Computed values

Crystal & Space group & Theory & Result \\
\hline
RbLi3Np2S6 & C2/m & r2SCAN+rVV10 & volume 24.3 Å³ per atom \\
monoclinic Ag₃MnO₄ & C2/m, no. 12 & r2SCAN+U & nearest neighbours (Mn–O) 1.90 Å; nearest neighbours (Ag–O) 2.12 Å \\
Y6Mg23Ru & Fm-3m & r²SCAN & states at the Fermi level per eV per atom of its element (Y 4d) 1.43; states at the Fermi level per eV per atom of its element (Ru 4d) 0.31 \\
Y3MoO7 & C2221 & r2SCAN+U & effective density of valence states at 300 K 1.3e+20 per cm³; distance to the next valence band of its spin 0.13 eV; distance to the valence top of the other spin 1.14 eV \\